crystal	symmetry	case	method	isotropic HFCC for ¹³C [MHz]	dipolar part of the ¹³C hyperfine interaction, (A∥ − A$_{iso}$)/2 [MHz]	site spin magnetisation (Voronoi-cell integration) [electrons]
C (carbon)	Fd$\bar{3}$m, #227	Al$_{\mathrm{C}}$–C$_{\mathrm{i}}$ pair, charge 0, spin 1/2, about C1 symmetry, nucleus: C with 4 C at 1.33 to 1.48 Å, part of the defect, 1.33 Å from the atom with the most spin	PBEsol on HSE06 geometries	-17.3	-2.84	0.013
β-silicon carbide	-	W$_{\mathrm{Si}}$, 3C polytype, charge +1, spin 1/2, about D2d symmetry, nucleus: C with 4 Si at 1.88 to 1.89 Å, 3.63 Å from the atom with the most spin, mean of 4 alike	HSE06	-0.79	0.26	0.000